Crystal; Symmetry; System; Theory; Remark; Result
ordered Sn0.5Si0.5O2; F-43m; -; GGA-PBEsol; -; calculated VBM–CBM gap 3.0 eV
AlB2-type YB2; -; -3% strain along the [11-20] axis, no transverse cell relaxation; GGA-PBEsol; -; "mean nearest-neighbor separation 2.114 angstrom; distance from yttrium to the closest atom in its first coordination shell 2.660 angstrom; longest center-to-vertex distance in the Y coordination polyhedron 2.683 angstrom"
rutile-type BeF2; P42/mnm; -; GGA-PBE; -; calculated direct band gap 8.704 eV
Ge3Si8C3; Cm; -; GGA-PBE; -; E_f 0.4 eV per atom
Hf3Ni7C2; P63/mmc; -; GGA-PBE; -; cell volume per atom 12 A^3/atom
Hg2AsI; R3m; -; DFT-LDA; -; "theoretical density 7.820 g/cm³; mean nearest-neighbor separation 2.650 angstrom; lattice constant a 4.452 angstrom; c-axis lattice parameter 22.38 angstrom; mean distance between the iodine site and the 4 closest atoms 3.069 angstrom"
GeBiSbSe4; R3m; -0.75% (0001) biaxial strain; DFT-LDA; -; cell volume per atom 24 A^3/atom
CuIn4; I4/mmm; -; r²SCAN; -; E_f 0.1 eV per atom
NiClI; -; sheet, -1% biaxial strain in its plane; GGA-PBEsol; -; "highest spin magnetic moment among all atomic sites 1.307 μ_B; E(ε) − E(0) 1.776 meV/atom; average in-plane stress σ2D (+ tensile, − compressive) -0.612 N/m"
Ga2Sb2Se3Te3; Cm; -; PBE+D3(BJ); -; "theoretical density 6.177 g/cm³; mean nearest-neighbor separation 2.656 angstrom; lattice constant a 14.88 angstrom; lattice constant b 3.919 angstrom; c-axis lattice parameter 9.379 angstrom; conventional unit-cell parameter β 99.76 deg"
InYO3; P3m1; on the lattice of LaYO3; GGA-PBEsol; -; calculated direct band gap 1.137 eV
Fe3CoB2; Fmm2; -; r²SCAN; -; magnetic moment 1.3 μ_B/atom
BiSbS3; -; sheet; SCAN; doubtful; ionization potential (IP) 6.3 eV
InCu7O4; C2/m; -; r²SCAN; -; "lattice constant a 6.343 angstrom; lattice constant b 5.974 angstrom; c-axis lattice parameter 9.093 angstrom; theoretical density 6.103 g/cm³; mean nearest-neighbor separation 1.885 angstrom; conventional unit-cell parameter β 99.96 deg"
Ge2Ga2Te5; P-3m1; -; rev-vdW-DF2; -; "lattice constant a 4.122 angstrom; c-axis lattice parameter 16.62 angstrom; theoretical density 6.267 g/cm³; mean nearest-neighbor separation 2.841 angstrom"
NbSi4C5; I-4m2; -; GFN1-xTB (tight binding); -; min. optical phonon freq. at Γ (imag. as negative) 120.0 1/cm